Calculated properties

Crystal & Symmetry & Method & Theoretical band gap [eV] \\
\hline
RbTlClF & P3m1 & HSE06 & 4.65 \\
Sr3Sc4O9 & R3 & HSE06 & 5.07 \\
Hf2PtAl3 & R-3m & r2SCAN & 0.00 \\
NaAgSn2Br6 & R3 & HSE06 & 3.05 \\
CeHg2In3Cl6 & C2/m & HSE06 & 0.00 \\
Ca3P4O13 & C2/c & HSE06 & 7.23 \\
C10H12Br4O & P21 & HSE06 & 4.45 \\
Ge4As2Te7 & R-3m & GW (G0W0@HSE06) & 0.31 \\
AcCuUS5 & C2/c & r²SCAN+rVV10 & 0.53 \\
Ba2NiIrO6 & Fm-3m & HSE06 & 1.94 \\
MgCdTeSe & R3m & HSE06 & 1.83 \\
SrPbSe2 & P4/mmm & HSE06 & 1.27 \\